Simulation summary

As measured, Al2SiO5 (Pnma) has a thermal conductivity of 9.09 W/(m K) (sillimanite, polycrystal, 298 K). Calculations on sillimanite (Al2SiO5) [Pnma] with Boltzmann equation in r2SCAN+rVV10 yield a fraction of the phonon thermal conductivity carried by interband tunneling at 300 K (r2SCAN BTE) of 4.30 %, a r2SCAN Boltzmann-transport lattice thermal conductivity anisotropy (highest/lowest direction) at 300 K of 2.23, a lattice thermal conductivity along the least conductive direction at 300 K (BTE, r2SCAN) of 12.54 W/(m K), a mean relative phonon linewidth at 300 K (BTE, r2SCAN) of 0.85 % and a direction-averaged lattice thermal conductivity κL at 300 K from dispersion-corrected r2SCAN of 18.3 W/(m K). With Boltzmann equation in r2SCAN, we obtain for ZnGeAsP [I212121] a fraction of the phonon thermal conductivity carried by interband tunneling at 300 K (r2SCAN BTE) of 0.43 %, a r2SCAN Boltzmann-transport lattice thermal conductivity anisotropy (highest/lowest direction) at 300 K of 1.05, a lattice thermal conductivity along the least conductive direction at 300 K (BTE, r2SCAN) of 22.28 W/(m K), a r2SCAN average phonon linewidth-to-frequency ratio at 300 K of 0.7 % and a r2SCAN BTE lattice thermal conductivity at 300 K, averaged over x, y and z of 22.66 W/(m K). With Boltzmann equation in r2SCAN, we obtain for SrY2Se4 (strontium yttrium selenide) [Pnma] a fraction of the phonon thermal conductivity carried by interband tunneling at 300 K (r2SCAN BTE) of 14.00 %, a r2SCAN Boltzmann-transport lattice thermal conductivity anisotropy (highest/lowest direction) at 300 K of 2.62, a lattice thermal conductivity along the least conductive direction at 300 K (BTE, r2SCAN) of 1.11 W/(m K), a mean relative phonon linewidth at 300 K (BTE, r2SCAN) of 1.60 % and a r2SCAN direction-averaged lattice thermal conductivity κL at 300 K of 1.85 W/(m K). With Boltzmann equation in r2SCAN+rVV10, we obtain for Ag2CdSnTe3Se [Cm] a fraction of the phonon thermal conductivity carried by interband tunneling at 300 K (r2SCAN BTE) of 13.90 %, a r2SCAN Boltzmann-transport lattice thermal conductivity anisotropy (highest/lowest direction) at 300 K of 1.30, a lattice thermal conductivity along the least conductive direction at 300 K (BTE, r2SCAN) of 0.62 W/(m K), a mean phonon Γ/ω (r2SCAN+vdW, 300 K) of 6.9 % and a r2SCAN BTE lattice thermal conductivity at 300 K, averaged over x, y and z of 0.73 W/(m K). Calculations on HfMo2O8 (hafnium molybdenum oxide) [C2/m] with Boltzmann equation in r2SCAN+rVV10 yield a fraction of the phonon thermal conductivity carried by interband tunneling at 300 K (r2SCAN BTE) of 17.25 %, a r2SCAN Boltzmann-transport lattice thermal conductivity anisotropy (highest/lowest direction) at 300 K of 2.00, a lattice thermal conductivity along the least conductive direction at 300 K (BTE, r2SCAN) of 1.53 W/(m K), a mean relative phonon linewidth at 300 K (BTE, r2SCAN) of 4.39 % and a direction-averaged lattice thermal conductivity κL at 300 K from dispersion-corrected r2SCAN of 2.25 W/(m K). Experimentally, Mg2Ge (Fm-3m) has a thermal conductivity of 0.0628 W/(cm K). Calculations on antifluorite Mg2Ge with Boltzmann equation in r2SCAN yield a fraction of the phonon thermal conductivity carried by interband tunneling at 300 K (r2SCAN BTE) of 2.10 %, a r2SCAN Boltzmann-transport lattice thermal conductivity anisotropy (highest/lowest direction) at 300 K of 1.00, a lattice thermal conductivity along the least conductive direction at 300 K (BTE, r2SCAN) of 10.14 W/(m K), a mean relative phonon linewidth at 300 K (BTE, r2SCAN) of 1.14 % and a r2SCAN direction-averaged lattice thermal conductivity κL at 300 K of 10.1 W/(m K). Calculations on MgGa2SiAs4 [I-42m] with Boltzmann equation in r2SCAN yield a fraction of the phonon thermal conductivity carried by interband tunneling at 300 K (r2SCAN BTE) of 0.43 %, a r2SCAN Boltzmann-transport lattice thermal conductivity anisotropy (highest/lowest direction) at 300 K of 1.04, a lattice thermal conductivity along the least conductive direction at 300 K (BTE, r2SCAN) of 20.64 W/(m K), a mean relative phonon linewidth at 300 K (BTE, r2SCAN) of 0.52 % and a r2SCAN direction-averaged lattice thermal conductivity κL at 300 K of 21.2 W/(m K). Calculations on GaAlSb2 [R3m] with Boltzmann equation in r2SCAN+rVV10 yield a fraction of the phonon thermal conductivity carried by interband tunneling at 300 K (r2SCAN BTE) of 0.13 %, a r2SCAN Boltzmann-transport lattice thermal conductivity anisotropy (highest/lowest direction) at 300 K of 1.08, a lattice thermal conductivity along the least conductive direction at 300 K (BTE, r2SCAN) of 38.12 W/(m K), a mean relative phonon linewidth at 300 K (BTE, r2SCAN) of 0.39 % and a r2SCAN BTE lattice thermal conductivity at 300 K, averaged over x, y and z of 40.16 W/(m K). Calculations on Ac2SnTe (actinium tin telluride) [I41/amd] with Boltzmann equation in r2SCAN+rVV10 yield a fraction of the phonon thermal conductivity carried by interband tunneling at 300 K (r2SCAN BTE) of 1.29 % and a mean relative phonon linewidth at 300 K (BTE, r2SCAN) of 0.57 %. With Boltzmann equation in r2SCAN, we obtain for BiAl2S4 [P4/nnc] a fraction of the phonon thermal conductivity carried by interband tunneling at 300 K (r2SCAN BTE) of 5.00 %, a r2SCAN Boltzmann-transport lattice thermal conductivity anisotropy (highest/lowest direction) at 300 K of 2.06, a lattice thermal conductivity along the least conductive direction at 300 K (BTE, r2SCAN) of 4.02 W/(m K), a mean relative phonon linewidth at 300 K (BTE, r2SCAN) of 1.50 %, a r2SCAN BTE lattice thermal conductivity at 300 K, averaged over x, y and z of 5.44 W/(m K) and a r2SCAN orientationally averaged lattice thermal conductivity κ_lat for 20 nm grains at 300 K of 1.88 W/(m K). With Boltzmann equation in r2SCAN, we obtain for Mg7SiN6 [Ibam] a fraction of the phonon thermal conductivity carried by interband tunneling at 300 K (r2SCAN BTE) of 10.67 %, a r2SCAN Boltzmann-transport lattice thermal conductivity anisotropy (highest/lowest direction) at 300 K of 1.22, a lattice thermal conductivity along the least conductive direction at 300 K (BTE, r2SCAN) of 7.33 W/(m K), a mean relative phonon linewidth at 300 K (BTE, r2SCAN) of 1.89 % and a r2SCAN direction-averaged lattice thermal conductivity κL at 300 K of 8.35 W/(m K). With Boltzmann equation in r2SCAN+D4, we obtain for NbO2I [Pnma] a fraction of the phonon thermal conductivity carried by interband tunneling at 300 K (r2SCAN BTE) of 1.94 %, a r2SCAN BTE lattice thermal conductivity at 300 K, averaged over x, y and z of 8.18 W/(m K), a mean phonon Γ/ω (r2SCAN+vdW, 300 K) of 1.6 %, a lattice thermal conductivity along the least conductive direction at 300 K (BTE, r2SCAN) of 1.11 W/(m K) and a ratio of the largest to the smallest principal lattice thermal conductivity at 300 K in r2SCAN with van der Waals interactions of 10.61. With Boltzmann equation in r2SCAN, we obtain for Ge(TeO3)2 [P21/c] a fraction of the phonon thermal conductivity carried by interband tunneling at 300 K (r2SCAN BTE) of 2.77 %, a r2SCAN Boltzmann-transport lattice thermal conductivity anisotropy (highest/lowest direction) at 300 K of 2.48, a lattice thermal conductivity along the least conductive direction at 300 K (BTE, r2SCAN) of 4.57 W/(m K), a mean relative phonon linewidth at 300 K (BTE, r2SCAN) of 1.30 % and a r2SCAN direction-averaged lattice thermal conductivity κL at 300 K of 7.38 W/(m K). With Boltzmann equation in r2SCAN+rVV10, we obtain for Sr3SbBr3 [Pm-3m] a fraction of the phonon thermal conductivity carried by interband tunneling at 300 K (r2SCAN BTE) of 7.42 %, a r2SCAN Boltzmann-transport lattice thermal conductivity anisotropy (highest/lowest direction) at 300 K of 1.00, a lattice thermal conductivity along the least conductive direction at 300 K (BTE, r2SCAN) of 1.99 W/(m K), a mean relative phonon linewidth at 300 K (BTE, r2SCAN) of 3.65 % and a r2SCAN BTE lattice thermal conductivity at 300 K, averaged over x, y and z of 1.99 W/(m K). As measured, SiC (phase not stated) has a thermal conductivity of 4.9 W/(cm K) (approximate). With Boltzmann equation in r2SCAN, we obtain for 14H-SiC a fraction of the phonon thermal conductivity carried by interband tunneling at 300 K (r2SCAN BTE) of 0.52 %, a mean relative phonon linewidth at 300 K (BTE, r2SCAN) of 0.14 % and a r2SCAN direction-averaged lattice thermal conductivity κL at 300 K of 339.1 W/(m K). With Boltzmann equation in r2SCAN+rVV10, we obtain for spinel ZnSc2Se4 a fraction of the phonon thermal conductivity carried by interband tunneling at 300 K (r2SCAN BTE) of 3.57 %, a r2SCAN Boltzmann-transport lattice thermal conductivity anisotropy (highest/lowest direction) at 300 K of 1.00, a lattice thermal conductivity along the least conductive direction at 300 K (BTE, r2SCAN) of 6.84 W/(m K), a mean relative phonon linewidth at 300 K (BTE, r2SCAN) of 1.29 % and a r2SCAN BTE lattice thermal conductivity at 300 K, averaged over x, y and z of 6.84 W/(m K). With Boltzmann equation in r2SCAN, we obtain for Li2CaSiO4 [I-42m] a fraction of the phonon thermal conductivity carried by interband tunneling at 300 K (r2SCAN BTE) of 4.60 %, a r2SCAN Boltzmann-transport lattice thermal conductivity anisotropy (highest/lowest direction) at 300 K of 1.54, a lattice thermal conductivity along the least conductive direction at 300 K (BTE, r2SCAN) of 5.83 W/(m K), a mean relative phonon linewidth at 300 K (BTE, r2SCAN) of 1.70 % and a r2SCAN direction-averaged lattice thermal conductivity κL at 300 K of 7.93 W/(m K). As measured, GaP (F-43m) has a thermal conductivity of 0.8 W/(cm K), or 80 W/(m K) (zincblende, 300 K). With Boltzmann equation in r2SCAN, we obtain for 3C-GaP a fraction of the phonon thermal conductivity carried by interband tunneling at 300 K (r2SCAN BTE) of 0.39 %, a r2SCAN Boltzmann-transport lattice thermal conductivity anisotropy (highest/lowest direction) at 300 K of 1.00, a lattice thermal conductivity along the least conductive direction at 300 K (BTE, r2SCAN) of 102.09 W/(m K), a mean relative phonon linewidth at 300 K (BTE, r2SCAN) of 0.59 % and a r2SCAN direction-averaged lattice thermal conductivity κL at 300 K of 102.1 W/(m K). Calculations on GaAl2N3 (gallium aluminum nitride) [Cm] with Boltzmann equation in r2SCAN yield a fraction of the phonon thermal conductivity carried by interband tunneling at 300 K (r2SCAN BTE) of 0.10 %, a r2SCAN Boltzmann-transport lattice thermal conductivity anisotropy (highest/lowest direction) at 300 K of 1.47, a lattice thermal conductivity along the least conductive direction at 300 K (BTE, r2SCAN) of 105.82 W/(m K), a mean relative phonon linewidth at 300 K (BTE, r2SCAN) of 0.26 %, a r2SCAN BTE lattice thermal conductivity at 300 K, averaged over x, y and z of 129.22 W/(m K) and a r2SCAN orientationally averaged lattice thermal conductivity κ_lat for 20 nm grains at 300 K of 14.38 W/(m K). With Boltzmann equation in r2SCAN+rVV10, we obtain for AgZnInTe3 (silver zinc indium telluride) [Cm] a fraction of the phonon thermal conductivity carried by interband tunneling at 300 K (r2SCAN BTE) of 2.86 %, a r2SCAN Boltzmann-transport lattice thermal conductivity anisotropy (highest/lowest direction) at 300 K of 1.25, a lattice thermal conductivity along the least conductive direction at 300 K (BTE, r2SCAN) of 2.16 W/(m K), a mean relative phonon linewidth at 300 K (BTE, r2SCAN) of 2.89 % and a r2SCAN BTE lattice thermal conductivity at 300 K, averaged over x, y and z of 2.40 W/(m K). With Boltzmann equation in r2SCAN, we obtain for MgTi4O9 (magnesium titanium oxide) [C2/m] a fraction of the phonon thermal conductivity carried by interband tunneling at 300 K (r2SCAN BTE) of 36.97 %, a mean relative phonon linewidth at 300 K (BTE, r2SCAN) of 6.09 % and a r2SCAN direction-averaged lattice thermal conductivity κL at 300 K of 3.44 W/(m K). Calculations on SrGa4Se7 (strontium gallium selenide) [Pmn21] with Boltzmann equation in r2SCAN+rVV10 yield a fraction of the phonon thermal conductivity carried by interband tunneling at 300 K (r2SCAN BTE) of 15.55 %, a r2SCAN Boltzmann-transport lattice thermal conductivity anisotropy (highest/lowest direction) at 300 K of 2.05, a lattice thermal conductivity along the least conductive direction at 300 K (BTE, r2SCAN) of 0.59 W/(m K), a mean relative phonon linewidth at 300 K (BTE, r2SCAN) of 2.08 %, a r2SCAN BTE lattice thermal conductivity at 300 K, averaged over x, y and z of 0.97 W/(m K) and an average κ_lat (r2SCAN+vdW, 300 K, grain size 20 nm) of 0.574 W/(m K). Calculations on 1T-ZrTe2 [P-3m1] with Boltzmann equation in r2SCAN+rVV10 yield a fraction of the phonon thermal conductivity carried by interband tunneling at 300 K (r2SCAN BTE) of 1.00 % and a mean relative phonon linewidth at 300 K (BTE, r2SCAN) of 1.50 %. With Boltzmann equation in r2SCAN, we obtain for SrNd4Si3O13 [P63] a fraction of the phonon thermal conductivity carried by interband tunneling at 300 K (r2SCAN BTE) of 28.63 %, a r2SCAN Boltzmann-transport lattice thermal conductivity anisotropy (highest/lowest direction) at 300 K of 1.11, a lattice thermal conductivity along the least conductive direction at 300 K (BTE, r2SCAN) of 1.72 W/(m K), a mean relative phonon linewidth at 300 K (BTE, r2SCAN) of 3.46 % and a r2SCAN direction-averaged lattice thermal conductivity κL at 300 K of 1.78 W/(m K).